Relaxed structures from a DFT study of Te on Sb's site at the Sb core of the 30° Shockley partial in GaSb (F-43m)

They can include metastable forms and reference structures, such as a clean host or a free molecule. Learned potentials proposed many of the starting structures, and made any amorphous part.

The defect in the dipole's cell (Ga288Sb287Te, net moment 1 μB), relaxed in r2SCAN:
576
Lattice="23.1983 -21.2788 1.0439 21.9976 21.2788 -0.9209 0 0 17.3492" pbc="T T T"
Sb 13.519 10.186 -0.388
Ga 31.075 11.063 -0.314
Sb 18.607 6.637 -0.19
Sb 26.131 6.622 -0.162
Ga 21.118 7.511 -0.158
Ga 28.625 7.501 -0.222
Sb 21.087 10.166 -0.173
Sb 28.593 10.153 -0.227
Ga 23.593 11.043 -0.17
Ga 16.046 11.057 -0.245
Sb 16.072 13.721 -0.22
Ga 26.09 14.58 -0.168
Sb 23.712 3.082 -0.071
Ga 18.674 3.983 -0.109
Ga 26.204 3.969 -0.103
Sb 23.591 13.7 -0.134
Ga 18.594 14.597 -0.144
Sb 26.111 17.237 -0.09
Sb 18.657 17.255 -0.057
Ga 21.177 18.151 -0.03
Sb 21.342 -0.452 0.081
Ga 23.832 0.43 0.056
Ga 16.461 0.453 0.076
Sb 19.005 -3.988 0.234
Sb 14.016 -0.48 0.175
Ga 14.04 -3.143 0.32
Ga 29.067 -3.096 0.262
Sb 34.229 -3.874 0.43
Ga 11.609 -6.826 0.506
Ga 34.211 -6.559 0.533
Sb 11.628 -4.21 0.515
Sb 9.079 -7.584 0.638
Ga 6.6 -3.151 0.761
Ga 36.773 -3.035 0.929
Sb 6.616 -0.466 0.89
Ga 4.179 0.462 1.029
Sb 44.591 -0.461 1.173
Ga 42.116 0.446 1.24
Sb 4.498 3.105 1.276
Ga 7.019 3.993 1.271
Sb 36.934 -0.389 1.403
Sb 7.18 6.644 1.478
Ga 37.315 4.057 1.618
Sb 37.353 6.695 1.655
Ga 9.721 7.509 1.68
Sb 34.831 3.221 1.823
Ga 32.361 7.563 1.797
Sb 32.342 10.202 1.826
Ga 12.258 11.102 1.753
Sb 12.357 3.045 1.853
Sb 14.814 6.641 1.871
Sb 29.888 6.633 1.936
Sb 17.314 10.179 1.938
Sb 10.374 -0.668 2.006
Ga 14.867 3.983 1.981
Ga 29.949 3.978 2.004
Sb 22.376 6.624 2.02
Ga 17.335 7.52 1.965
Ga 24.877 7.502 2.008
Sb 24.843 10.156 1.995
Ga 27.341 11.034 1.95
Ga 19.83 11.053 1.993
Sb 19.841 13.711 2.028
Sb 27.33 13.685 1.982
Ga 22.35 14.593 2.046
Sb 32.52 -0.436 2.128
Sb 19.948 3.091 2.08
Sb 27.465 3.087 2.068
Ga 22.449 3.97 2.086
Sb 22.397 17.25 2.133
Ga 24.903 18.141 2.109
Sb 25.134 -0.456 2.214
Ga 27.625 0.433 2.168
Ga 22.754 -17.264 2.334
Sb 17.613 -0.449 2.302
Ga 12.746 0.446 2.298
Ga 20.101 0.443 2.251
Sb 20.255 -18.167 2.374
Sb 22.826 -14.61 2.421
Ga 25.334 -13.721 2.427
Ga 22.831 -6.641 2.439
Sb 22.772 -3.988 2.373
Ga 17.756 -3.102 2.404
Ga 25.275 -3.108 2.375
Ga 17.846 -13.707 2.491
Sb 17.852 -11.059 2.52
Sb 25.366 -11.065 2.465
Ga 20.35 -10.176 2.47
Ga 27.881 -10.186 2.51
Sb 20.33 -7.523 2.457
Sb 27.878 -7.528 2.488
Ga 15.316 -6.663 2.542
Sb 15.276 -4.01 2.494
Sb 30.354 -3.978 2.474
Ga 32.864 -3.052 2.527
Ga 30.394 -6.637 2.57
Ga 10.333 -3.264 2.622
Sb 32.941 -11.091 2.678
Ga 12.849 -10.222 2.661
Sb 12.836 -7.58 2.696
Sb 35.479 -7.497 2.736
Ga 34.809 0.707 2.658
Ga 7.825 -6.722 2.824
Sb 7.84 -4.076 2.878
Ga 38.012 -6.651 2.982
Ga 8.07 0.355 2.965
Sb 38.066 -3.99 3.069
Ga 40.613 -3.125 3.166
Sb 3.039 -0.469 3.213
Ga 0.567 0.453 3.279
Sb 40.887 -0.47 3.395
Ga 38.421 0.396 3.499
Te 8.402 3.061 3.487
Sb 38.536 3.087 3.729
Ga 36.11 7.56 3.844
Sb 10.999 6.604 3.888
Ga 11.104 3.924 4.007
Ga 33.625 4.171 3.984
Sb 33.589 6.778 3.978
Ga 13.529 7.514 4.016
Sb 13.525 10.192 3.95
Ga 31.093 11.052 4.02
Sb 18.603 6.631 4.15
Ga 28.635 7.515 4.111
Sb 28.598 10.166 4.108
Ga 16.047 11.069 4.095
Sb 16.064 13.734 4.122
Sb 16.16 3.092 4.186
Sb 31.209 3.091 4.156
Ga 18.675 3.975 4.23
Ga 26.207 3.968 4.232
Sb 26.142 6.623 4.172
Ga 21.115 7.51 4.181
Sb 21.09 10.167 4.163
Ga 23.597 11.049 4.168
Sb 23.605 13.707 4.201
Ga 18.588 14.601 4.201
Ga 26.11 14.592 4.17
Sb 26.158 17.254 4.245
Ga 31.277 0.409 4.308
Sb 23.717 3.085 4.263
Sb 18.64 17.258 4.295
Ga 21.157 18.152 4.317
Sb 21.397 -0.451 4.404
Sb 28.808 -0.456 4.391
Ga 16.3 0.447 4.443
Ga 23.883 0.435 4.377
Sb 23.981 -18.163 4.499
Ga 26.492 -17.25 4.508
Ga 21.512 -3.103 4.534
Ga 19.017 -17.27 4.564
Sb 19.08 -14.613 4.64
Sb 26.583 -14.598 4.602
Ga 21.578 -13.722 4.6
Sb 21.597 -11.066 4.635
Ga 24.103 -10.182 4.631
Sb 24.089 -7.527 4.617
Ga 26.6 -6.651 4.642
Ga 19.077 -6.644 4.629
Sb 19.021 -3.992 4.569
Sb 26.545 -3.996 4.566
Ga 29.051 -3.1 4.606
Sb 13.803 -0.485 4.568
Ga 29.104 -13.718 4.666
Sb 29.156 -11.056 4.693
Ga 16.605 -10.182 4.701
Sb 16.584 -7.534 4.695
Ga 14.015 -3.133 4.66
Sb 14.119 -11.086 4.795
Ga 31.684 -10.174 4.821
Sb 31.7 -7.498 4.764
Ga 11.547 -6.654 4.849
Sb 34.248 -3.878 4.764
Ga 34.221 -6.562 4.866
Sb 11.524 -3.982 4.866
Sb 9.073 -7.578 4.977
Ga 6.672 -3.151 5.093
Ga 36.817 -3.079 5.244
Sb 6.909 -0.474 5.221
Ga 34.899 0.701 5.171
Ga 4.403 0.444 5.326
Sb 44.505 -0.458 5.548
Ga 42.028 0.45 5.629
Sb 4.577 3.104 5.6
Sb 37.183 -0.461 5.685
Ga 7.088 4.022 5.75
Sb 7.2 6.675 5.786
Ga 37.342 4.062 5.914
Sb 37.362 6.699 5.99
Ga 9.741 7.517 6.027
Sb 34.874 3.199 6.072
Ga 12.263 11.107 6.092
Sb 12.382 3.006 6.246
Sb 14.81 6.626 6.215
Ga 32.353 7.574 6.181
Sb 32.339 10.21 6.185
Ga 14.888 3.963 6.337
Ga 29.939 3.983 6.303
Sb 29.881 6.638 6.275
Ga 17.331 7.514 6.303
Ga 24.88 7.502 6.34
Sb 17.316 10.174 6.272
Sb 24.843 10.155 6.331
Ga 27.341 11.03 6.29
Ga 19.832 11.05 6.33
Sb 27.327 13.68 6.327
Sb 32.748 -0.378 6.408
Sb 19.956 3.092 6.416
Sb 27.458 3.087 6.408
Ga 22.454 3.971 6.422
Sb 22.38 6.624 6.355
Sb 19.849 13.708 6.36
Ga 22.358 14.595 6.378
Ga 24.918 18.154 6.433
Ga 20.129 0.443 6.548
Sb 22.412 17.253 6.458
Sb 17.65 -0.456 6.573
Sb 25.098 -0.459 6.581
Ga 27.575 0.433 6.551
Sb 20.241 -18.164 6.719
Ga 22.746 -17.262 6.682
Sb 22.768 -3.99 6.717
Ga 17.759 -3.108 6.728
Ga 25.269 -3.11 6.716
Sb 22.822 -14.607 6.763
Ga 17.853 -13.704 6.824
Ga 25.33 -13.712 6.774
Sb 25.367 -11.056 6.803
Ga 20.351 -10.174 6.811
Sb 20.327 -7.522 6.802
Sb 27.889 -7.517 6.825
Ga 22.828 -6.642 6.781
Sb 15.28 -4.017 6.814
Sb 30.377 -3.956 6.805
Ga 32.892 -3.013 6.849
Ga 12.598 0.403 6.8
Sb 17.854 -11.056 6.861
Ga 27.885 -10.177 6.852
Ga 15.322 -6.668 6.867
Ga 30.408 -6.621 6.904
Sb 32.948 -11.087 7.017
Ga 12.848 -10.224 6.962
Sb 12.839 -7.584 6.961
Sb 35.476 -7.494 7.079
Ga 10.311 -3.262 7.146
Ga 7.819 -6.727 7.168
Ga 38.006 -6.645 7.333
Sb 7.82 -4.085 7.256
Sb 38.046 -3.983 7.438
Ga 40.589 -3.113 7.517
Sb 3.103 -0.453 7.475
Ga 7.955 0.477 7.501
Ga 0.627 0.457 7.554
Sb 10.304 -0.672 7.762
Sb 40.765 -0.45 7.792
Ga 38.278 0.486 7.939
Sb 8.418 3.086 7.865
Sb 38.507 3.144 8.081
Sb 10.997 6.587 8.235
Ga 36.107 7.566 8.179
Ga 11.004 3.903 8.3
Ga 33.64 4.008 8.294
Sb 33.625 6.665 8.302
Sb 13.524 10.187 8.288
Ga 13.52 7.511 8.352
Sb 28.593 10.153 8.448
Ga 16.05 11.059 8.43
Ga 31.074 11.065 8.36
Sb 16.199 3.085 8.531
Sb 31.175 3.12 8.482
Sb 18.613 6.638 8.486
Sb 26.131 6.622 8.512
Ga 21.122 7.513 8.518
Ga 28.625 7.502 8.452
Sb 21.091 10.168 8.502
Ga 23.596 11.046 8.506
Sb 16.074 13.722 8.455
Sb 23.595 13.703 8.541
Ga 18.597 14.598 8.53
Ga 26.094 14.586 8.509
Ga 31.405 0.477 8.552
Sb 23.713 3.083 8.605
Ga 18.694 3.985 8.572
Ga 26.204 3.97 8.572
Sb 26.122 17.243 8.587
Sb 18.66 17.256 8.617
Ga 21.181 18.154 8.645
Sb 28.913 -0.447 8.688
Ga 23.832 0.43 8.732
Sb 24.01 -18.16 8.823
Ga 26.529 -17.258 8.838
Sb 21.343 -0.452 8.756
Ga 16.475 0.447 8.752
Ga 19.013 -17.266 8.91
Sb 26.599 -14.603 8.93
Ga 21.576 -13.72 8.942
Sb 19.005 -3.989 8.909
Sb 26.556 -3.987 8.902
Ga 21.499 -3.103 8.873
Ga 29.066 -3.096 8.937
Sb 14.036 -0.496 8.858
Sb 19.076 -14.609 8.981
Ga 29.125 -13.732 9.009
Sb 21.601 -11.064 8.973
Sb 29.161 -11.065 9.029
Ga 16.592 -10.186 9.039
Ga 24.107 -10.179 8.972
Sb 16.568 -7.535 9.037
Sb 24.097 -7.523 8.954
Ga 19.062 -6.643 8.969
Ga 26.608 -6.643 8.978
Ga 14.045 -3.155 8.998
Sb 14.095 -11.064 9.132
Sb 31.694 -7.498 9.104
Sb 34.228 -3.874 9.105
Ga 31.684 -10.174 9.159
Ga 11.61 -6.83 9.179
Ga 34.213 -6.56 9.208
Sb 11.631 -4.217 9.19
Sb 9.079 -7.582 9.313
Ga 6.609 -3.133 9.443
Ga 36.774 -3.035 9.603
Sb 6.651 -0.454 9.601
Ga 4.215 0.481 9.711
Sb 44.595 -0.458 9.848
Ga 42.12 0.447 9.914
Sb 4.566 3.121 9.961
Ga 7.121 3.991 10.028
Sb 36.933 -0.389 10.076
Sb 7.185 6.651 10.144
Ga 37.312 4.058 10.292
Sb 37.352 6.696 10.33
Ga 9.722 7.507 10.364
Ga 12.26 11.102 10.428
Sb 12.375 3.04 10.528
Sb 34.829 3.221 10.497
Sb 14.818 6.637 10.546
Ga 32.36 7.563 10.471
Sb 32.341 10.202 10.499
Ga 14.878 3.977 10.648
Sb 29.888 6.633 10.611
Ga 17.336 7.519 10.638
Sb 17.316 10.178 10.612
Ga 27.342 11.034 10.625
Sb 10.371 -0.676 10.687
Sb 27.465 3.087 10.743
Ga 29.949 3.978 10.679
Sb 22.378 6.624 10.696
Ga 24.879 7.503 10.683
Sb 24.845 10.156 10.67
Ga 19.831 11.054 10.667
Sb 19.842 13.712 10.703
Sb 27.333 13.685 10.657
Ga 22.352 14.595 10.72
Sb 32.519 -0.435 10.803
Ga 27.625 0.434 10.843
Sb 19.957 3.09 10.762
Ga 22.455 3.971 10.765
Sb 22.401 17.252 10.806
Ga 24.907 18.149 10.782
Sb 25.134 -0.456 10.89
Ga 20.105 0.441 10.929
Sb 20.262 -18.166 11.047
Ga 22.764 -17.264 11.01
Sb 22.772 -3.987 11.049
Sb 17.619 -0.452 10.981
Ga 12.741 0.434 10.961
Sb 22.831 -14.61 11.096
Ga 25.341 -13.723 11.107
Sb 25.368 -11.066 11.14
Ga 20.349 -10.175 11.145
Sb 20.329 -7.523 11.133
Ga 22.83 -6.64 11.114
Sb 30.353 -3.977 11.149
Ga 17.758 -3.105 11.081
Ga 25.274 -3.108 11.051
Ga 17.845 -13.706 11.166
Sb 17.852 -11.058 11.195
Ga 27.884 -10.187 11.188
Sb 27.879 -7.528 11.163
Ga 15.316 -6.666 11.219
Ga 30.394 -6.636 11.246
Sb 15.279 -4.014 11.173
Ga 32.863 -3.052 11.203
Ga 12.849 -10.222 11.336
Ga 10.338 -3.265 11.295
Ga 34.808 0.708 11.332
Sb 32.945 -11.093 11.356
Sb 12.835 -7.58 11.372
Sb 35.479 -7.498 11.412
Ga 7.826 -6.718 11.499
Sb 7.843 -4.075 11.557
Ga 38.012 -6.651 11.656
Sb 38.065 -3.99 11.744
Ga 8.111 0.455 11.66
Ga 40.613 -3.126 11.839
Sb 3.048 -0.46 11.883
Ga 0.574 0.455 11.951
Sb 40.886 -0.471 12.066
Ga 38.42 0.396 12.172
Sb 8.433 3.071 12.186
Sb 38.535 3.087 12.401
Ga 36.11 7.561 12.52
Ga 11.002 3.885 12.615
Sb 10.998 6.577 12.565
Sb 13.52 10.183 12.626
Ga 33.625 4.171 12.658
Sb 33.589 6.778 12.652
Ga 13.518 7.505 12.685
Ga 31.094 11.051 12.695
Sb 31.209 3.091 12.831
Sb 18.602 6.63 12.824
Sb 26.143 6.623 12.847
Ga 28.636 7.515 12.786
Sb 21.089 10.165 12.838
Sb 28.599 10.166 12.783
Ga 23.596 11.047 12.842
Ga 16.043 11.063 12.768
Sb 16.061 13.73 12.797
Ga 26.107 14.59 12.843
Sb 16.156 3.09 12.861
Sb 23.72 3.085 12.942
Ga 18.671 3.974 12.906
Ga 26.209 3.968 12.909
Ga 21.114 7.508 12.856
Sb 23.604 13.705 12.875
Ga 18.585 14.597 12.874
Sb 26.156 17.25 12.918
Ga 31.277 0.41 12.983
Sb 18.637 17.255 12.969
Ga 21.155 18.15 12.988
Sb 21.399 -0.452 13.083
Sb 28.807 -0.455 13.066
Ga 16.298 0.446 13.117
Ga 23.884 0.434 13.054
Sb 23.994 -18.161 13.171
Ga 19.016 -17.27 13.234
Ga 26.514 -17.259 13.181
Sb 19.022 -3.993 13.246
Sb 26.545 -3.998 13.241
Ga 21.513 -3.104 13.21
Sb 13.797 -0.479 13.24
Sb 19.081 -14.613 13.313
Sb 26.593 -14.604 13.277
Ga 21.579 -13.722 13.274
Ga 29.117 -13.724 13.345
Sb 21.597 -11.066 13.309
Ga 24.103 -10.182 13.305
Sb 24.089 -7.527 13.291
Ga 26.6 -6.653 13.319
Ga 19.077 -6.644 13.305
Ga 14.013 -3.128 13.334
Ga 29.05 -3.099 13.282
Sb 29.158 -11.061 13.37
Ga 16.604 -10.182 13.377
Sb 16.584 -7.535 13.372
Sb 31.699 -7.498 13.439
Sb 34.247 -3.877 13.44
Sb 14.118 -11.085 13.471
Ga 31.683 -10.174 13.496
Ga 11.548 -6.654 13.526
Ga 34.22 -6.562 13.541
Sb 11.525 -3.983 13.541
Sb 9.074 -7.579 13.65
Ga 6.666 -3.149 13.77
Ga 34.899 0.701 13.845
Ga 36.816 -3.079 13.919
Sb 6.91 -0.482 13.87
Ga 4.411 0.451 14
Sb 44.502 -0.46 14.215
Ga 42.025 0.449 14.3
Sb 4.585 3.108 14.286
Ga 7.123 3.984 14.346
Sb 37.183 -0.46 14.359
Sb 7.191 6.646 14.468
Ga 37.343 4.062 14.587
Sb 34.874 3.199 14.746
Sb 37.363 6.698 14.663
Ga 9.723 7.507 14.69
Ga 12.258 11.104 14.765
Sb 12.32 3.029 14.888
Sb 14.801 6.621 14.887
Sb 29.881 6.638 14.95
Ga 32.354 7.574 14.856
Sb 17.31 10.169 14.946
Sb 32.34 10.21 14.86
Ga 14.847 3.955 14.993
Ga 29.94 3.983 14.978
Sb 22.379 6.623 15.03
Ga 17.323 7.508 14.976
Ga 24.88 7.5 15.015
Sb 24.842 10.153 15.006
Ga 19.828 11.046 15.003
Ga 27.34 11.028 14.964
Sb 19.844 13.704 15.035
Sb 27.326 13.678 15
Sb 32.748 -0.377 15.082
Sb 19.951 3.091 15.092
Sb 27.46 3.087 15.084
Ga 22.451 3.97 15.098
Ga 22.354 14.591 15.051
Sb 22.406 17.249 15.131
Ga 24.911 18.149 15.102
Sb 17.644 -0.454 15.25
Ga 20.126 0.442 15.224
Ga 27.576 0.433 15.227
Ga 22.74 -17.262 15.346
Sb 25.1 -0.46 15.257
Sb 20.237 -18.165 15.388
Sb 22.822 -14.608 15.435
Ga 25.332 -13.714 15.443
Sb 22.769 -3.99 15.392
Ga 17.758 -3.106 15.403
Ga 25.27 -3.111 15.391
Ga 17.853 -13.705 15.497
Sb 17.855 -11.057 15.535
Sb 25.367 -11.058 15.477
Ga 20.351 -10.175 15.485
Ga 27.886 -10.182 15.528
Sb 20.327 -7.523 15.476
Sb 27.889 -7.52 15.501
Ga 15.321 -6.665 15.543
Ga 22.828 -6.643 15.456
Sb 15.278 -4.012 15.49
Sb 30.377 -3.955 15.479
Ga 32.891 -3.012 15.524
Ga 12.577 0.428 15.459
Ga 12.849 -10.223 15.638
Sb 12.839 -7.582 15.637
Ga 30.407 -6.62 15.578
Sb 32.944 -11.093 15.69
Sb 35.473 -7.496 15.754
Ga 7.819 -6.731 15.842
Ga 10.308 -3.26 15.818
Sb 7.819 -4.091 15.926
Ga 38.003 -6.647 16.008
Sb 38.045 -3.983 16.112
Sb 3.088 -0.459 16.133
Ga 40.587 -3.114 16.191
Ga 0.615 0.454 16.225
Ga 7.936 0.471 16.152
Sb 10.29 -0.667 16.429
Sb 40.764 -0.451 16.465
Sb 8.394 3.08 16.536
Ga 38.278 0.485 16.612
Sb 38.507 3.143 16.755
Sb 10.987 6.59 16.902
Ga 36.108 7.565 16.853
Ga 10.973 3.908 16.975
Ga 33.642 4.008 16.969
Sb 33.626 6.665 16.977
Ga 13.514 7.509 17.024
Ga 31.406 0.477 17.226
Sb 16.168 3.09 17.197
Sb 31.177 3.12 17.157
Sb 28.915 -0.447 17.363
Sb 23.986 -18.164 17.493
Ga 26.498 -17.258 17.487
Ga 21.499 -3.103 17.547
Ga 19.013 -17.267 17.582
Sb 26.592 -14.606 17.603
Ga 21.575 -13.721 17.614
Sb 21.601 -11.065 17.647
Ga 24.106 -10.179 17.644
Sb 24.097 -7.524 17.628
Ga 19.062 -6.642 17.643
Sb 26.557 -3.988 17.576
Sb 19.076 -14.61 17.655
Ga 29.121 -13.742 17.676
Sb 29.159 -11.073 17.707
Ga 16.593 -10.186 17.713
Sb 16.568 -7.534 17.71
Ga 26.608 -6.644 17.652
Sb 14.096 -11.065 17.807
Ga 31.68 -10.175 17.83
Sb 31.693 -7.499 17.776
